DFT results

When K2BaMoWO8 (R3m) is calculated with CHGNet 0.3.0 (machine-learned potential) (remark: doubtful: the cell and its end members may not have kept one structure), the mixing enthalpy with respect to R-3m K2BaMo2O8 and R-3m K2BaW2O8 is -0.863 meV/atom.